Calculated properties

Task: estimate the r2SCAN+rVV10 result for TaNbO2N2(011) surface [No. 2].
Answer: specific surface energy 2.04 J m-2

Task: estimate the DFT (r2SCAN) result for the (110) surface of Li2PdAu [Fm-3m].
Answer: specific surface energy 0.94 J m-2

Q: What does DFT (r2SCAN) give for the (112) facet of promethium rhodium arsenide (PmRhAs) [No. 109]?
A: The specific surface energy is 1.10 J m-2.

Task: estimate the DFT (PBE) result for the (0001) facet of lanthanum gold germanide (LaAuGe) [No. 186].
Answer: specific surface energy 1.11 J m-2

Task: estimate the DFT (r2SCAN) result for the (010) facet of platinum phosphide (PtP2) [No. 58].
Answer: specific surface energy 1.76 J m-2

Q: What does r2SCAN+rVV10 give for the (001) facet of potassium cobalt iridium sulfide (K2CoIrS4) [No. 10] (without spin polarization)?
A: The specific surface energy is 0.71 J m-2.

Q: What does DFT (r2SCAN) give for intermetallic LiYPtSn(100) surface [No. 216] (remark: may be polar)?
A: The specific surface energy is 1.19 J m-2.

Task: estimate the r2SCAN+D4 result for Mo3S6I2(0001) surface [No. 189] (alternative slab cut).
Answer: specific surface energy 0.53 J m-2

Task: estimate the DFT (r2SCAN) result for the (103) facet of hafnium nickel silicide (HfNi2Si2) [No. 139] (without spin polarization).
Answer: specific surface energy 1.79 J m-2

Task: estimate the DFT (r2SCAN) result for the (110) facet of scandium palladium oxide (Sc3PdO) [No. 221].
Answer: specific surface energy 1.21 J m-2

Task: estimate the r2SCAN+rVV10 result for MgIBr(0001) surface [No. 164].
Answer: specific surface energy 0.09 J m-2

Q: What does r2SCAN+rVV10 give for the (111) facet of potassium barium telluride (K2BaTe2) [No. 62]?
A: The specific surface energy is 0.41 J m-2.

Task: estimate the DFT (r2SCAN) result for half-Heusler MgPtSb(100) surface [No. 216].
Answer: specific surface energy 1.18 J m-2

Q: What does r2SCAN+rVV10 give for intermetallic ThHgSn4(001) surface [No. 123]?
A: The specific surface energy is 0.42 J m-2.

Q: What does DFT (r2SCAN) give for the (001) facet of potassium tungsten arsenide (KW2As2) [No. 139]?
A: The specific surface energy is 0.33 J m-2.

Task: estimate the DFT (r2SCAN) result for ScGa5(BO3)6(10-14) surface [No. 147].
Answer: specific surface energy 0.87 J m-2

Q: What does DFT (r2SCAN) give for intermetallic ScZrOs2(311) surface [No. 225]?
A: The specific surface energy is 2.49 J m-2.

Q: What does DFT (r2SCAN) give for the (001) facet of barium strontium magnesium silicide (BaSrMgSi2) [No. 38]?
A: The specific surface energy is 0.25 J m-2.

Task: estimate the r2SCAN+rVV10 result for the (100) facet of altaite (PbTe).
Answer: specific surface energy 0.35 J m-2

Q: What does DFT (PBE) give for intermetallic LaPt4In(100) surface [No. 216]?
A: The specific surface energy is 1.11 J m-2.

Q: What does DFT (PBE) give for intermetallic ZrHg(101) surface [No. 123]?
A: The specific surface energy is 1.24 J m-2.

Task: estimate the r2SCAN+rVV10 result for intermetallic PtTl2(110) surface [No. 225].
Answer: specific surface energy 0.80 J m-2

Task: estimate the DFT (r2SCAN) result for the (201) surface of AcRhGe [Pnma].
Answer: specific surface energy 0.90 J m-2

Q: What does DFT (PBE) give for fcc Th(111) surface?
A: The specific surface energy is 1.06 J m-2.